{"formula": "Mg₃In", "sg": "P6₃/mmc, hexagonal", "case": "r2SCAN structure", "xc": "LAK + Boltzmann transport with a constant mean free path", "remark": "the same calculation in r2SCAN missed its lab check; the mean Hall coefficient's sign depends on the scattering that is assumed", "295 K ordinary Hall coeff. (low field, B along a, − for electrons, + for holes) [×10⁻¹⁰ m³/C]": -0.619, "normal Hall coefficient at 295 K in a weak magnetic field parallel to c (negative for n-type conduction) [×10⁻¹⁰ m³/C]": -2.10, "orientationally averaged weak-field ordinary Hall coefficient at 295 K [×10⁻¹⁰ m³/C]": -1.11}
{"formula": "NP-LaPtSn", "case": "r2SCAN structure, axes b < a < c", "xc": "PBEsol + Boltzmann transport with a constant relaxation time", "remark": "the same calculation in r2SCAN missed its lab check on Hall coefficients for a constant mean free path; the mean Hall coefficient's sign depends on the scattering that is assumed; so anisotropic that a polycrystal's value can lie far from the mean", "295 K ordinary Hall coeff. (low field, B along a, − for electrons, + for holes) [×10⁻¹⁰ m³/C]": 7.00, "ordinary Hall coefficient for B ∥ b and ωcτ ≪ 1 at 295 K (RH < 0 for electrons) [×10⁻¹⁰ m³/C]": -4.40, "normal Hall coefficient at 295 K in a weak magnetic field parallel to c (negative for n-type conduction) [×10⁻¹⁰ m³/C]": 4.39, "orientationally averaged weak-field ordinary Hall coefficient at 295 K [×10⁻¹⁰ m³/C]": 2.33}
{"formula": "KAu₄Sn₆", "sg": "Fddd, orthorhombic", "case": "r2SCAN structure, axes a < b < c", "xc": "HSE06 + Boltzmann transport with a constant relaxation time", "remark": "the same calculation in r2SCAN missed its lab check on Hall coefficients for a constant mean free path; so anisotropic that a polycrystal's value can lie far from the mean", "295 K ordinary Hall coeff. (low field, B along a, − for electrons, + for holes) [×10⁻¹⁰ m³/C]": 8.43, "ordinary Hall coefficient for B ∥ b and ωcτ ≪ 1 at 295 K (RH < 0 for electrons) [×10⁻¹⁰ m³/C]": 11.2, "normal Hall coefficient at 295 K in a weak magnetic field parallel to c (negative for n-type conduction) [×10⁻¹⁰ m³/C]": 1.78, "orientationally averaged weak-field ordinary Hall coefficient at 295 K [×10⁻¹⁰ m³/C]": 7.13}
{"formula": "La₇Pd₃", "sg": "P6₃mc, hexagonal", "case": "r2SCAN structure", "xc": "HSE06 + Boltzmann transport with a constant mean free path", "remark": "the same calculation in r2SCAN missed its lab check", "295 K ordinary Hall coeff. (low field, B along a, − for electrons, + for holes) [×10⁻¹⁰ m³/C]": 5.60, "normal Hall coefficient at 295 K in a weak magnetic field parallel to c (negative for n-type conduction) [×10⁻¹⁰ m³/C]": -22.0, "orientationally averaged weak-field ordinary Hall coefficient at 295 K [×10⁻¹⁰ m³/C]": -3.60}
{"formula": "TiSi2-type TiGe₂", "case": "r2SCAN structure, axes a < b < c", "xc": "LAK + Boltzmann transport with a constant relaxation time", "remark": "the same calculation in r2SCAN missed its lab check on Hall coefficients for a constant mean free path; the mean Hall coefficient's sign depends on the scattering that is assumed", "295 K ordinary Hall coeff. (low field, B along a, − for electrons, + for holes) [×10⁻¹⁰ m³/C]": -0.771, "ordinary Hall coefficient for B ∥ b and ωcτ ≪ 1 at 295 K (RH < 0 for electrons) [×10⁻¹⁰ m³/C]": -1.28, "normal Hall coefficient at 295 K in a weak magnetic field parallel to c (negative for n-type conduction) [×10⁻¹⁰ m³/C]": -1.13, "orientationally averaged weak-field ordinary Hall coefficient at 295 K [×10⁻¹⁰ m³/C]": -1.06}
{"formula": "YPd₂Ge", "sg": "Pnma, orthorhombic", "case": "r2SCAN structure, axes c < b < a", "xc": "LAK + Boltzmann transport with a constant mean free path", "remark": "the same calculation in r2SCAN missed its lab check; so anisotropic that a polycrystal's value can lie far from the mean", "295 K ordinary Hall coeff. (low field, B along a, − for electrons, + for holes) [×10⁻¹⁰ m³/C]": -1.83, "ordinary Hall coefficient for B ∥ b and ωcτ ≪ 1 at 295 K (RH < 0 for electrons) [×10⁻¹⁰ m³/C]": 5.15, "normal Hall coefficient at 295 K in a weak magnetic field parallel to c (negative for n-type conduction) [×10⁻¹⁰ m³/C]": -10.6, "orientationally averaged weak-field ordinary Hall coefficient at 295 K [×10⁻¹⁰ m³/C]": -2.42}
{"formula": "Y2C3", "sg": "I-43d", "case": "r2SCAN structure", "xc": "LAK + Boltzmann transport with a constant mean free path", "remark": "the same calculation in r2SCAN missed its lab check", "ordinary low-field Hall coefficient RH at 295 K (negative for electrons) [×10⁻¹⁰ m³/C]": 15.2}
{"formula": "Li₂CdPb", "sg": "F4̄3m, cubic", "case": "r2SCAN structure", "xc": "r²SCAN + Boltzmann transport with a constant mean free path", "remark": "this method missed its lab check; the lattice has imaginary phonons at 295 K in one or more functionals; the bands' parts of the mean Hall coefficient nearly cancel, so unequal scattering could change even its sign", "ordinary low-field Hall coefficient RH at 295 K (negative for electrons) [×10⁻¹⁰ m³/C]": -13.7}
{"formula": "Hf₂Be₁₇", "sg": "R3̄m, rhombohedral", "case": "r2SCAN structure", "xc": "r²SCAN + Boltzmann transport with a constant relaxation time", "remark": "this method missed its lab check on Hall coefficients for a constant mean free path", "295 K ordinary Hall coeff. (low field, B along a, − for electrons, + for holes) [×10⁻¹⁰ m³/C]": 2.92, "normal Hall coefficient at 295 K in a weak magnetic field parallel to c (negative for n-type conduction) [×10⁻¹⁰ m³/C]": 2.06, "orientationally averaged weak-field ordinary Hall coefficient at 295 K [×10⁻¹⁰ m³/C]": 2.63}
{"formula": "C11b MoSi₂", "case": "r2SCAN structure", "xc": "r²SCAN + Boltzmann transport with a constant mean free path", "remark": "this method missed its lab check; the bands' parts of the mean Hall coefficient nearly cancel, so unequal scattering could change even its sign", "295 K ordinary Hall coeff. (low field, B along a, − for electrons, + for holes) [×10⁻¹⁰ m³/C]": -15.3, "normal Hall coefficient at 295 K in a weak magnetic field parallel to c (negative for n-type conduction) [×10⁻¹⁰ m³/C]": 46.5, "orientationally averaged weak-field ordinary Hall coefficient at 295 K [×10⁻¹⁰ m³/C]": 5.31}
{"formula": "Ni₁₂P₅", "sg": "I4/m, tetragonal", "case": "r2SCAN structure", "xc": "r²SCAN + Boltzmann transport with a constant mean free path", "remark": "this method missed its lab check; the bands' parts of the mean Hall coefficient nearly cancel, so unequal scattering could change even its sign", "295 K ordinary Hall coeff. (low field, B along a, − for electrons, + for holes) [×10⁻¹⁰ m³/C]": 0.451, "normal Hall coefficient at 295 K in a weak magnetic field parallel to c (negative for n-type conduction) [×10⁻¹⁰ m³/C]": 0.265, "orientationally averaged weak-field ordinary Hall coefficient at 295 K [×10⁻¹⁰ m³/C]": 0.389}
{"formula": "LuRuB2", "sg": "Pnma", "case": "r2SCAN structure, axes b < a < c", "xc": "r²SCAN + SOC + Boltzmann transport with a constant mean free path", "remark": "the same calculation in r2SCAN missed its lab check", "295 K ordinary Hall coeff. (low field, B along a, − for electrons, + for holes) [×10⁻¹⁰ m³/C]": 2.83, "ordinary Hall coefficient for B ∥ b and ωcτ ≪ 1 at 295 K (RH < 0 for electrons) [×10⁻¹⁰ m³/C]": 6.88, "normal Hall coefficient at 295 K in a weak magnetic field parallel to c (negative for n-type conduction) [×10⁻¹⁰ m³/C]": 2.03, "orientationally averaged weak-field ordinary Hall coefficient at 295 K [×10⁻¹⁰ m³/C]": 3.91}